Simulation summary

| compound | space group | system | theory | result |
|---|---|---|---|---|
| RbNiO2 | I-42d | - | r2SCAN+U | formation energy per atom -1.18 eV atom⁻¹ |
| cesium silver platinum selenide (CsAgPt3Se4) | P6/mmm | - | HSE06 | calculated minimum direct band gap 1.54 eV |
| Sr6Pb2O | Fm-3m | - | r²SCAN | modulus of elasticity in shear 28 GPa; elastic modulus (E) 65 GPa |
| Zr2Y2Ba3Si16N28 | P3m1 | He interstitial (He_{i}) | r²SCAN | single-atom helium binding energy in the host -0.08 eV; effective volume of one added helium atom 0.3 Å³; net cell magnetic moment change ΔM for one added He atom 0.00 μ_B |
| Ra2GeO4 | C2/m | - | r²SCAN | D_calc 7.59 g cm⁻³; energy relative to competing phases 44 meV atom⁻¹; cohesive energy of the solid 5.18 eV atom⁻¹ |
| Se2S | C2 | (100) surface | r²SCAN | surface energy σ 0.06 J m⁻² |
| BaZnAsF | P4/nmm | - | the study of doping limits (r2SCAN, against HSE06's band edges) | p-type pinning level E_pin − E_VBM -0.61 eV; n-type Fermi-level pinning position below the conduction band edge -0.30 eV |
| intermetallic Mg5RhPd5Bi | Pmmm | - | r²SCAN | bulk elastic modulus 106 GPa |